* short-circuited TiN(111)/wz-AlN(0001)/TiN(111) heterostructure with each electrode terminated by its Ti plane, 8 cation planes thick, rock-salt TiN strained to fit the film, abrupt single-domain model, with 1/3 N removed for each outermost cation at its top interface, polarized toward the top interface: r2SCAN+rVV10 (remark: not checked against measurements; sensitive to spin) electric displacement D at the film center 134.3 μC/cm2
* short-circuited Mo(110)/Hf0.5Zr0.5O2(001)/Mo(110) capacitor with a polar Pca2_1 film, 8 cation planes thick, ordered alloy, bcc Mo strained to fit the film, abrupt single-domain model, polarization counted from cubic fluorite, with V in place of all the outermost cations and 1/2 O added for each outermost cation at its top interface, polarized toward the top interface: r2SCAN+rVV10 (remark: not checked against measurements; sensitive to spin) electric displacement D at the film center 61.6 μC/cm2